Simulation summary

At the DFT (PBEsol) level, a neutral vacancy on the Ti sublattice (V_Ti) (next to 12 Co, 2 Nb and 2 Ti) in Ti2NbWCo8 (Pmm2) (24 atoms per supercell, pure elements as reference) shows an E_form of 3.2 eV.

At the AM05 level, a neutral vacancy on the N sublattice (V_N) (next to 1 Al and 3 Ga) in ordered Ga0.5Al0.5N (P3m1) (36 atoms per supercell, pure elements as reference) (remark: doubtful: it includes the strain energy of another functional's geometry) shows an E_form of 4.5 eV.

At the DFT (PBE) level, a neutral vacancy on the Nb sublattice (V_Nb) in ordered HfTa0.5Nb0.5N2 (P3m1) (32 atoms per supercell, pure elements as reference) shows an E_form of 2.2 eV.

According to MACE-MPA-0 (machine-learned potential), neutral B at an interstitial site (B_i) in WC-type NbN ((0001) biaxial strain ε = -0.8%, 36-atom cell, N-rich limit) has an E_form of 3.1 eV.

According to DFT (PBEsol), a neutral vacancy on the Zn sublattice (V_Zn) in Cu3Au-type TiZn3 (supercell size: 32 atoms, chemical potential limit: Ti-rich) has an E_form of 1.6 eV.

According to PBE+D3(BJ), a neutral S vacancy (site 2 of 3) in Zr2S3Se (P3m1) (24-atom cell, from the pure elements) has an E_form of 2.6 eV.

At the PBE+D3(BJ) level, the neutral Nb self-interstitial (Nb_i) in NbSnS3Se (P3m1) (24 atoms per supercell, pure elements as reference) shows an E_form of -0.3 eV.

At the DFT (PBEsol) level, a neutral In-on-Sb antisite in InGaPSb (P2221) (32-atom cell, from the pure elements) (remark: doubtful: it includes the strain energy of another functional's geometry) shows an E_form of 1.2 eV.

According to DFT (PBEsol), a neutral Si vacancy in Ti2SiGe (Pmmm) (32-atom cell, from the pure elements) has an E_form of 2.1 eV.

According to DFT (PBE), a neutral vacancy on the In sublattice (V_In) (site 1 of 5) in In5AlN6 (P3m1) (36 atoms per supercell, pure elements as reference) has an E_form of 5.9 eV.

According to DFT (PBEsol), a neutral Nb-on-Y antisite (site 2 of 2) in Y2TaNbO8 (P2) (24-atom cell, from the pure elements) (remark: doubtful: it includes the strain energy of another functional's geometry) has an E_form of 5.5 eV.

According to PET-OMAD-S (machine-learned potential), a neutral vacancy on the Al sublattice (V_Al) (site 3 of 3) in TiTaAl6 (Cmmm) (32 atoms per supercell, pure elements as reference) has an E_form of 2.0 eV.

According to SevenNet-l3i5 (machine-learned potential), a neutral F interstitial in LiAsF6 (R-3) (32-atom cell, from the pure elements) has an E_form of 1.3 eV.

At the DFT (PBEsol) level, a neutral vacancy on the Te sublattice (V_Te) (site 1 of 8) in Ge2BiSb3Te8 (P1) (28 atoms per supercell, pure elements as reference) shows an E_form of 0.7 eV.

At the rSCAN level, a neutral vacancy on the Mg sublattice (V_Mg) (site 1 of 2) in ordered Mg0.8Zn0.2S (C2/m) (30 atoms per supercell, pure elements as reference) (remark: doubtful: it includes the strain energy of another functional's geometry) shows an E_form of 5.7 eV.

According to SCAN, neutral antisite Sb on the Al sublattice (Sb_Al) in ordered In0.5Al0.5Sb (P-4m2) (32 atoms per supercell, pure elements as reference) (remark: doubtful: it includes the strain energy of another functional's geometry) has an E_form of 1.8 eV.

At the PET-OMat-S+D3(BJ) (machine-learned potential) level, a neutral vacancy on the Si sublattice (V_Si) in Ge2SiN4 (I-42d) (28 atoms per supercell, pure elements as reference) shows an E_form of 10.5 eV.

According to DFT (PBE), a neutral vacancy on the Y sublattice (V_Y) in rock-salt YAs (supercell size: 32 atoms, chemical potential limit: Y-rich) (remark: doubtful: it includes the strain energy of another functional's geometry) has an E_form of 6.0 eV.

At the DFT (PBEsol) level, the neutral Se self-interstitial (Se_i) in trigonal Se (27 atoms per supercell, pure elements as reference) shows an E_form of 2.2 eV.

At the DFT (PBEsol) level, a neutral Si vacancy (site 1 of 4) in W3MoSi8 (P2/m) (24-atom cell, from the pure elements) shows an E_form of 3.1 eV.

Experimentally, Si (Fd-3m) has a vacancy formation energy of 3.95 eV (single crystal, from unified metal diffusion and crystal growth defect data). According to GFN1-xTB (tight binding), the neutral vacancy (V_Si) in Si-I (32 atoms per supercell, pure elements as reference) has an E_form of 2.9 eV.

According to rVV10, a neutral vacancy on the Pb sublattice (V_Pb) in SnPbGe2Se4 (Pm) (32 atoms per supercell, pure elements as reference) has an E_form of 2.2 eV.

At the PET-OMAD-S (machine-learned potential) level, a neutral vacancy on the Sn sublattice (V_Sn) in δ-AuSn (P63/mmc) (supercell size: 32 atoms, chemical potential limit: Au-rich) shows an E_form of 1.0 eV.

According to DFT (PBE), neutral antisite Al on the Pd sublattice (Al_Pd) in δ-Pd2Al3 (supercell size: 30 atoms, chemical potential limit: Al-rich) has an E_form of 0.1 eV.

At the SevenNet-l3i5 (machine-learned potential) level, the neutral O self-interstitial (O_i) in ordered Hf0.25Ti0.25Zr0.5O2 (I-42m) (24 atoms per supercell, pure elements as reference) shows an E_form of 2.0 eV.

At the SevenNet-l3i5 (machine-learned potential) level, a neutral vacancy on the Ge sublattice (V_Ge) (site 3 of 5) in ordered Ge0.875Si0.125 (Cmm2) (supercell size: 32 atoms, chemical potential limit: Ge-rich) shows an E_form of 1.9 eV.

According to r²SCAN+rVV10, the neutral Se self-interstitial (Se_i) in ordered W0.5Mo0.5Se2 (C2/m) (24 atoms per supercell, pure elements as reference) (remark: doubtful: the cells may differ in a second way, such as a distortion that only some of them made, so their differences needn't come from the stated change) has an E_form of 3.3 eV.

At the r2SCAN meta-GGA level, neutral antisite Zr on the Pb sublattice (Zr_Pb) (4-fold site) in Pb3ZrTi2O9 (Pm) (30 atoms per supercell, pure elements as reference) (remark: doubtful: it includes the strain energy of another functional's geometry) shows an E_form of -2.3 eV.

At the DFT-LDA level, a neutral Ti vacancy in epsilon-Ti2N (P42/mnm) (24-atom cell, N-rich) (remark: doubtful: it includes the strain energy of another functional's geometry) shows an E_form of 1.8 eV.

According to DFT (PBEsol), a neutral Li interstitial in K6MgO4 (P63mc) (44-atom cell, from the pure elements) has an E_form of 1.1 eV.

According to DFT (PBE), neutral antisite Hf on the Mo sublattice (Hf_Mo) (3-fold site) in Hf2Mo2C3 (R3m) (28 atoms per supercell, pure elements as reference) has an E_form of -0.8 eV.

At the DFT (PBEsol) level, a neutral vacancy on the O sublattice (V_O) (site 3 of 5) in K2SbNbO6 (Pm) (30 atoms per supercell, pure elements as reference) shows an E_form of 4.5 eV.